| Compound | Space group | Theory | Fermi-level density of states [per eV per atom] |
|---|---|---|---|
| Sr-Ca-Rh-Zn compound SrCaRh2Zn | Imm2 | DFT-r2SCAN | 0.39 |